{"compound": "PtRu₂V", "space_group": "P4/mmm, #123", "method": "DFT (r2SCAN)", "remark": "metallic, and in good metals electrons carry most of the heat", "Pugh's ratio B/G": 1.67, "v_l [km s⁻¹]": 6.31, "transverse sound velocity [km s⁻¹]": 3.65, "average acoustic velocity [km s⁻¹]": 4.05, "Debye temperature θ_D [K]": 503, "theoretical minimum κ_L [W/(m K)]": 1.3}
{"compound": "AuOCl (gold(III) oxide chloride)", "space_group": "R3̄, #148", "method": "DFT (r2SCAN)", "Pugh's ratio B/G": 2.82, "v_l [km s⁻¹]": 3.35, "transverse sound velocity [km s⁻¹]": 1.64, "average acoustic velocity [km s⁻¹]": 1.85, "Debye temperature θ_D [K]": 205, "theoretical minimum κ_L [W/(m K)]": 0.51}
{"compound": "Rh₃Ni₇", "space_group": "C2/m, #12", "method": "DFT (r2SCAN)", "remark": "metallic, and in good metals electrons carry most of the heat", "Pugh's ratio B/G": 2.17, "v_l [km s⁻¹]": 5.97, "transverse sound velocity [km s⁻¹]": 3.19, "average acoustic velocity [km s⁻¹]": 3.56, "Debye temperature θ_D [K]": 467, "theoretical minimum κ_L [W/(m K)]": 1.3}
{"compound": "PtMoTiZr", "space_group": "F4̄3m, #216", "method": "DFT (r2SCAN)", "remark": "metallic, and in good metals electrons carry most of the heat", "Pugh's ratio B/G": 2.32, "v_l [km s⁻¹]": 5.28, "transverse sound velocity [km s⁻¹]": 2.76, "average acoustic velocity [km s⁻¹]": 3.09, "Debye temperature θ_D [K]": 359, "theoretical minimum κ_L [W/(m K)]": 0.92}
{"compound": "CuPt₆Pd", "space_group": "P4/mmm, #123", "method": "DFT (r2SCAN)", "remark": "metallic, and in good metals electrons carry most of the heat", "Pugh's ratio B/G": 3.18, "v_l [km s⁻¹]": 4.33, "transverse sound velocity [km s⁻¹]": 2.04, "average acoustic velocity [km s⁻¹]": 2.29, "Debye temperature θ_D [K]": 278, "theoretical minimum κ_L [W/(m K)]": 0.78}
{"compound": "Zr₄As₃", "space_group": "I4̄3d, #220", "method": "DFT (r2SCAN)", "remark": "metallic, and in good metals electrons carry most of the heat", "Pugh's ratio B/G": 2.08, "v_l [km s⁻¹]": 5.55, "transverse sound velocity [km s⁻¹]": 3.00, "average acoustic velocity [km s⁻¹]": 3.35, "Debye temperature θ_D [K]": 371, "theoretical minimum κ_L [W/(m K)]": 0.89}
{"compound": "Pd₂OCl₂ (palladium(II) oxide chloride)", "space_group": "I4₁/amd, #141", "method": "DFT (r2SCAN)", "Pugh's ratio B/G": 4.16, "v_l [km s⁻¹]": 3.82, "transverse sound velocity [km s⁻¹]": 1.63, "average acoustic velocity [km s⁻¹]": 1.84, "Debye temperature θ_D [K]": 202, "theoretical minimum κ_L [W/(m K)]": 0.53}
{"compound": "PtPd₃La₃", "space_group": "Imm2, #44", "method": "DFT (r2SCAN)", "remark": "metallic, and in good metals electrons carry most of the heat", "Pugh's ratio B/G": 4.32, "v_l [km s⁻¹]": 3.40, "transverse sound velocity [km s⁻¹]": 1.43, "average acoustic velocity [km s⁻¹]": 1.62, "Debye temperature θ_D [K]": 166, "theoretical minimum κ_L [W/(m K)]": 0.41}
{"compound": "La4Sb3Te", "space_group": "I4/mmm", "method": "r2SCAN+rVV10", "remark": "metallic, and in good metals electrons carry most of the heat", "Pugh's ratio B/G": 1.76, "v_l [km s⁻¹]": 4.06, "transverse sound velocity [km s⁻¹]": 2.31, "average acoustic velocity [km s⁻¹]": 2.56, "Debye temperature θ_D [K]": 235, "theoretical minimum κ_L [W/(m K)]": 0.46}
{"compound": "ScLaB₁₂", "space_group": "P4/mmm, #123", "method": "DFT (r2SCAN)", "remark": "metallic, and in good metals electrons carry most of the heat", "Pugh's ratio B/G": 2.10, "v_l [km s⁻¹]": 8.72, "transverse sound velocity [km s⁻¹]": 4.71, "average acoustic velocity [km s⁻¹]": 5.25, "Debye temperature θ_D [K]": 728, "theoretical minimum κ_L [W/(m K)]": 2.2}
{"compound": "ScY₃S₆", "space_group": "P2₁/m, #11", "method": "DFT (r2SCAN)", "Pugh's ratio B/G": 2.02, "v_l [km s⁻¹]": 5.94, "transverse sound velocity [km s⁻¹]": 3.24, "average acoustic velocity [km s⁻¹]": 3.62, "Debye temperature θ_D [K]": 383, "theoretical minimum κ_L [W/(m K)]": 0.88}
{"compound": "Ru₂Ba₃O₇", "space_group": "I4/mmm, #139", "method": "DFT (r2SCAN)", "remark": "metallic, and in good metals electrons carry most of the heat", "Pugh's ratio B/G": 1.97, "v_l [km s⁻¹]": 5.68, "transverse sound velocity [km s⁻¹]": 3.13, "average acoustic velocity [km s⁻¹]": 3.48, "Debye temperature θ_D [K]": 427, "theoretical minimum κ_L [W/(m K)]": 1.1}
{"compound": "Al₉Ni₃Gd", "space_group": "R32, #155", "method": "DFT (r2SCAN)", "remark": "metallic, and in good metals electrons carry most of the heat", "Pugh's ratio B/G": 1.32, "v_l [km s⁻¹]": 7.01, "transverse sound velocity [km s⁻¹]": 4.31, "average acoustic velocity [km s⁻¹]": 4.75, "Debye temperature θ_D [K]": 562, "theoretical minimum κ_L [W/(m K)]": 1.4}
{"compound": "PdRh₂RuLa₆", "space_group": "R3, #146", "method": "DFT (r2SCAN)", "remark": "metallic, and in good metals electrons carry most of the heat", "Pugh's ratio B/G": 2.97, "v_l [km s⁻¹]": 3.12, "transverse sound velocity [km s⁻¹]": 1.50, "average acoustic velocity [km s⁻¹]": 1.69, "Debye temperature θ_D [K]": 162, "theoretical minimum κ_L [W/(m K)]": 0.35}
{"compound": "PbSe₂ (lead diselenide)", "space_group": "Pa3̄, #205", "method": "r2SCAN+rVV10", "Pugh's ratio B/G": 5.64, "v_l [km s⁻¹]": 2.86, "transverse sound velocity [km s⁻¹]": 1.08, "average acoustic velocity [km s⁻¹]": 1.23, "Debye temperature θ_D [K]": 116, "theoretical minimum κ_L [W/(m K)]": 0.28}
{"compound": "ZnWNb₂", "space_group": "P4/mmm, #123", "method": "DFT (r2SCAN)", "remark": "metallic, and in good metals electrons carry most of the heat", "Pugh's ratio B/G": 2.27, "v_l [km s⁻¹]": 5.27, "transverse sound velocity [km s⁻¹]": 2.78, "average acoustic velocity [km s⁻¹]": 3.11, "Debye temperature θ_D [K]": 364, "theoretical minimum κ_L [W/(m K)]": 0.93}